(100)-oriented NiCu$_2$Si surface (space group I$\bar{4}$m2, No. 119), 9.0 Å film by MS-B86bl => electronic DOS in a window of about ±0.2 eV centered on the Fermi energy 0.395 states/eV per atom
MnRh$_6$Cd$_5$ (space group Cmmm, No. 65) by PET-OMat-S (machine-learned potential) => Debye temperature (elastic) 280.0 K
Y$_3$Ir (space group Pnma, No. 62) by r²SCAN => electronic DOS in a window of about ±0.4 eV centered on the Fermi energy 0.960 states/eV per atom
Mg$_2$YAg (space group Imm2, No. 44) by r²SCAN => bulk modulus B 55 GPa
(11$\bar{2}$0)-oriented Bi$_2$Sb$_2$Te$_3$ surface (space group R$\bar{3}$m, No. 166), 6.6 Å film by PBEsol+D3(BJ) (remark: doubtful: it includes the strain energy of another functional's geometry) => E$_{surf}$ 0.68 J m⁻²
CrB-type ScSi (space group Cmcm, No. 63), Ir$_\text{Si}$, 1 in 14 by r²SCAN => cell parameter a 3.984 angstrom, unit-cell parameter b 9.908 angstrom, c-axis length 3.699 angstrom, average of the 2 shortest interatomic distances from the doping site 2.450 angstrom, volumetric strain based on volume per atom 0.961 %
Au$_5$Ag (space group P$\bar{6}$m2, No. 187), Ga$_\text{Au}$ (site 3 of 3), 20% Ga by TASK => electronic DOS in a window of about ±0.4 eV centered on the Fermi energy 0.246 states/eV per atom
(010)-oriented CaBi$_2$O$_4$ surface (space group Fdd2, No. 43), 8.9 Å film by HISS+SOC => ionization potential 5.88 eV
Zr$_2$TiS$_4$Se$_2$ (space group Cm, No. 8), sheet, 2 layers by r2SCAN+D3(BJ) (remark: doubtful) => ionization potential 6.09 eV
Ru$_3$PtCu$_2$Al$_2$ (space group Fmmm, No. 69) by r²SCAN => average distance between Ru and its 12 nearest neighbours 2.704 angstrom
Co8BC3 (space group C2/m) by r²SCAN => net magnetic moment μ 0.48 Bohr magnetons per atom
Ti$_3$NbAl$_2$N$_2$ (space group P3m1, No. 156), Bi$_\text{Ti}$ (site 1 of 3), 1 in 12 by r²SCAN => electronic DOS in a window of about ±0.4 eV centered on the Fermi energy 0.411 states/eV per atom